Calculated properties

Q: What does hybrid DFT (HSE06) give for tetragonal InScAl₂N₄ (indium scandium aluminum nitride) (space group I4̄m2)?
A: The mass per unit volume is 5.483 g cm⁻³, the mean nearest-neighbor separation is 2.028 Å, the a-axis lattice constant is 4.392 Å, the unit-cell edge length c is 8.470 Å and the average nearest-neighbor distance at the 6-coordinate In site is 2.228 Å.

Experimentally, Ne (fcc, Fm-3m) at ambient pressure has a density of 1.503 g/cm³ (10 K, X-ray).
Q: What does HSE06+D3 give for cubic Ne (space group Im3̄m) (at 1.5 GPa)?
A: The mass per unit volume is 2.131 g cm⁻³.

Task: estimate the DFT (r2SCAN) result for monoclinic Sn₄Zn₂S₃Se₃ (space group C2/m).
Answer: mass per unit volume 5.521 g cm⁻³, mean nearest-neighbor separation 2.715 Å, a-axis lattice constant 20.81 Å, lattice parameter b 3.929 Å, unit-cell edge length c 7.291 Å and lattice angle β of the conventional cell 108.7 degrees

Q: What does DFT (PBEsol) give for rhombohedral Pt-Au-Ga compound Pt₃Au₂Ga₂ (space group R3̄m)?
A: The mass per unit volume is 16.39 g cm⁻³, the mean nearest-neighbor separation is 2.616 Å, the a-axis lattice constant is 4.307 Å, the unit-cell edge length c is 21.17 Å and the average distance from the Pt site to its first coordination shell is 2.773 Å.

Task: estimate the DFT (PBEsol) result for monoclinic Pd-Ni-Sn compound Pd₄Ni₃Sn₂ (space group C2/m).
Answer: mass per unit volume 10.89 g cm⁻³, mean nearest-neighbor separation 2.620 Å, a-axis lattice constant 8.431 Å, lattice parameter b 3.937 Å, unit-cell edge length c 8.052 Å and lattice angle β of the conventional cell 106.8 degrees

Q: What does DFT (PBEsol) give for orthorhombic Mn-Fe-Pd-Ni compound Mn₂Fe₄PdNi₅ (space group Pmm2)?
A: The mass per unit volume is 9.024 g cm⁻³, the mean nearest-neighbor separation is 2.445 Å, the a-axis lattice constant is 2.520 Å, the lattice parameter b is 3.540 Å, the unit-cell edge length c is 15.12 Å and the average nearest-neighbor distance at the 12-coordinate Pd site is 2.604 Å.

Q: What does DFT (r2SCAN) give for monoclinic Mo-Ru compound Mo₅Ru (space group C2/m)?
A: The mass per unit volume is 10.38 g cm⁻³, the mean nearest-neighbor separation is 2.643 Å, the a-axis lattice constant is 9.346 Å, the lattice parameter b is 2.735 Å, the unit-cell edge length c is 8.300 Å and the lattice angle β of the conventional cell is 118.8 degrees.

Task: estimate the DFT (r2SCAN) result for tetragonal Mo-Al compound MoAl₈ (space group I4/mmm).
Answer: mass per unit volume 3.684 g cm⁻³, mean nearest-neighbor separation 2.725 Å, a-axis lattice constant 8.706 Å, unit-cell edge length c 3.709 Å and average nearest-neighbor distance at the 12-coordinate Mo site 2.759 Å